- Zr₄HfN [C2/c, #15]: r2SCAN mean atoms-in-molecules (AIM) basin volume for Hf 28.2 Å³, mean atoms-in-molecules (AIM) basin volume for Zr 19.9 Å³, mean atoms-in-molecules (AIM) basin volume for N 11.9 Å³
- C18H32CuN2O8P2 [P-1]: r2SCAN+rVV10 formation enthalpy -0.47 eV atom⁻¹
- SnInLa₂ [Amm2, #38]: r2SCAN average net Bader charge per La atom 1.32 e, average net Bader charge per In atom -1.17 e, average net Bader charge per Sn atom -1.46 e
- Ga₂CuPdSr [I4̄m2, #119]: r2SCAN per-atom electron population of the occupied Ga(4p) states 2.5, normalized first moment of the occupied Ga 4p projected density of states about EF -2.50 eV
- SnLa₃O₃ [C2/m, #12]: r2SCAN elastic stiffness C11 127 GPa, elastic stiffness C12 68.6 GPa, elastic stiffness C13 53.3 GPa, elastic stiffness C22 138 GPa, elastic stiffness C23 66.9 GPa, elastic stiffness C33 105 GPa
- BaNaP [P6̄2m, #189]: r2SCAN+rVV10 shear modulus of elasticity 24.8 GPa, Young's modulus E 60.8 GPa, Poisson ratio (ν) 0.23, mass density 3.77 g/cm^3, incompressibility K 37.0 GPa, A^U 0.15
- ZnCoF5 [C2/c]: r2SCAN+U convex hull distance ΔE_hull 33 meV per atom, mass density 4.29 g/cm^3
- NaSbO₂F₂ [P2₁/c, #14]: r2SCAN formation enthalpy -2.27 eV atom⁻¹
- Ni₃FeGe [C2/c, #15]: HSE06 computed VBM–CBM gap 0.00 eV
- CsLiBaBr4 [P21/m]: r2SCAN+rVV10 effective mass of electrons 0.78 m_0
- IrLaP₂ [R3̄m, #166]: r2SCAN R at λ = 450 nm 46 %, R at λ = 550 nm 45 %, R at λ = 633 nm 48 %, R at λ = 650 nm 49 %
- MnCuLa₂Se₅ [Cmc2₁, #36]: r2SCAN magnitude of e²qQ/h at the Mn site 16.0 MHz, Mn NQR frequency ν_NQR (highest line) 4.64 MHz
- TbBS3 [Pna21]: r2SCAN shifted to the HSE06 gap (remark: 4f levels left out) photon energy at which the direct absorption coefficient reaches 1 μm⁻¹ 3.37 eV, computed absorption onset relative to the band gap 0.06 eV, photon energy at which the direct absorption coefficient reaches 10 μm⁻¹ 3.42 eV, direct-transition absorption coefficient α(589 nm) 0.00 per μm, limiting efficiency of a 0.5-micrometre-thick solar cell based on the direct absorption spectrum 1.9 %
- Ni₁₂Mn₃Ge [P4/mmm, #123]: r2SCAN electronic DOS at the Fermi energy 0.53 per eV per atom
- Cu₂CsICl₂ [P2₁/m, #11]: r2SCAN+rVV10 shifted to the HSE06 gap photon energy at which the direct absorption coefficient reaches 1 μm⁻¹ 4.00 eV, computed absorption onset relative to the band gap 0.41 eV, photon energy at which the direct absorption coefficient reaches 10 μm⁻¹ 4.60 eV, direct-transition absorption coefficient α(589 nm) 0.00 per μm, limiting efficiency of a 0.5-micrometre-thick solar cell based on the direct absorption spectrum 0.3 %
- Au₃Sc₇N₂ [Cmmm, #65]: r2SCAN mean atoms-in-molecules (AIM) basin volume for Sc 11.0 Å³, mean atoms-in-molecules (AIM) basin volume for Au 33.5 Å³, mean atoms-in-molecules (AIM) basin volume for N 13.7 Å³
- C₂₆H₁₆N₆ [P1̄, #2]: r2SCAN+rVV10 valence-band separation Ev1 − Ev2 0.15 eV
- AlAuNi₂ [P4/mmm, #123]: r2SCAN N(EF) with SOC 0.28 per eV per atom
- NpTh₂Rb₃N₆ [C2/m, #12]: r2SCAN n-type DOS effective mass 28 m_0, effective density of states at the conduction band edge at room temperature 3.8e+21 cm^-3, energy difference between the first and second conduction bands 0.44 eV, effective mass of a hole (m*h) 1.5 m_0, hole DOS mass mdh 3.3 m_0, 300 K effective density of valence-band states NV 1.5e+20 cm^-3
- ErTbCl₆ [C2, #5]: r2SCAN+rVV10 formation enthalpy -2.68 eV atom⁻¹
- SnTi₂Hf [P4/mmm, #123]: r2SCAN ε1 at 633 nm -1.4, imaginary relative permittivity (2nk) at 633 nm 20
- Re₄ThSi₂ [Pnnm, #58]: r2SCAN per-atom electron population of the occupied Th(6d) states 2.9, normalized first moment of the occupied Th 6d projected density of states about EF -3.04 eV, per-atom electron population of the occupied Th(5f) states 0.6, normalized first moment of the occupied Th 5f projected density of states about EF -1.86 eV, per-atom electron population of the occupied Re(5d) states 6.0, normalized first moment of the occupied Re 5d projected density of states about EF -3.01 eV
- MnNiRb₂Cl₆ [R3̄m, #166]: r2SCAN+U+rVV10 shifted to the HSE06 gap ordinary-ray index of refraction at a wavelength of 589 nm 1.83, nc(589 nm) 1.84
- SrCmIO₆ [P3̄1c, #163]: r2SCAN shifted to the HSE06 gap long-wavelength refractive index 1.83, ε_inf 3.37, 589 nm refractive index 1.87, long-wavelength birefringence 0.100, Δn at 589 nm 0.109, reciprocal dispersive power 38